Calculations on Sn3P4 (P-43m) with PET-OMAD-S (machine-learned potential) yield an energy of formation of 0.1 eV/atom.
Calculations on Ba2PtCu (R3m) with PBEsol yield an energy of formation of -0.4 eV/atom.
With PBEsol, we obtain for Mn4Ni4BiSb3 (P-43m) an energy of formation of -0.1 eV/atom.
Experimentally, ZnTiO3 (R-3) has a formation enthalpy of -309.1 kcal/mol (298 K). Calculations on LiNbO3-type ZnTiO3 (R3c) with r2SCAN yield an energy of formation of -2.6 eV/atom.
With PBEsol, we obtain for Zn2PdPt3Si4 (C2) an energy of formation of -0.5 eV/atom.
Calculations on LiCs2Sb (F-43m) with r2SCAN+D3(BJ) yield an energy of formation of -0.4 eV/atom.
Calculations on NaZnAs (P-6m2) with r2SCAN yield an energy of formation of -0.5 eV/atom.
With PBEsol, we obtain for Rh3YLa2C6 (C2) (remark: doubtful: it relaxed to a cell whose proportions differ from the given one's by over 8%) an energy of formation of -0.3 eV/atom.
With SevenNet-l3i5 (machine-learned potential), we obtain for Pt2B (P4/mmm) an energy of formation of 0.0 eV/atom.
Calculations on SrGeBr6 (Fm-3m) with PET-MAD-S 1.6 (machine-learned potential) yield an energy of formation of -1.1 eV/atom.
With HSE06, we obtain for Al3Cu3Ir2 (P-62m) (remark: doubtful: it includes the strain energy of another functional's geometry) an energy of formation of -0.5 eV/atom.
Calculations on SbGaSe2Te (Cm) with LDA (remark: doubtful: it includes the strain energy of another functional's geometry) yield an energy of formation of -0.3 eV/atom.